Simulation summary

We ran DFT (PBEsol) on an Al-for-Zn substitution in indium gallium zinc oxide [R3m] (ordered host, defect in charge state +1) (remark: its small supercell probably lowers the symmetry) and found that its d_Al–O (3 nearest O) is 1.83 Å, its radial force constant kr between Al and each of its 3 nearest O neighbours is 9.3 eV/Å², its d(Al–O) for the 4th nearest O atom is 1.84 Å, its k_stretch(Al–O) for the 4th nearest O is 7.8 eV/Å², its d(Al–O) for the 5th nearest O atom is 2.40 Å and its k_stretch(Al–O) for the 5th nearest O is -2.5 eV/Å².
We ran r2SCAN meta-GGA on an Al-for-Ga substitution in beta-gallia [C2/m] (tetrahedrally coordinated Ga site, neutral charge state) and found that its d_Al–O (3 nearest O) is 1.77 Å, its radial force constant kr between Al and each of its 3 nearest O neighbours is 13.7 eV/Å², its d(Al–O) for the 4th nearest O atom is 1.80 Å and its k_stretch(Al–O) for the 4th nearest O is 10.6 eV/Å².
We ran r2SCAN meta-GGA on Al on Sn's site in rutile SnO2 [P42/mnm] (charge -1) and found that its d_Al–O (4 nearest O) is 1.96 Å, its radial force constant kr between Al and each of its 4 nearest O neighbours is 2.1 eV/Å², its d(Al–O) for the 5th–6th nearest O atoms is 1.98 Å and its Al–O stretching force constant for the 5th to 6th nearest O atoms is 1.0 eV/Å².
We ran r2SCAN meta-GGA on an Al-for-Mg substitution in rock-salt magnesia (charge state +1) and found that its d_Al–O (6 nearest O) is 1.97 Å and its radial force constant kr between Al and each of its 6 nearest O neighbours is 1.6 eV/Å².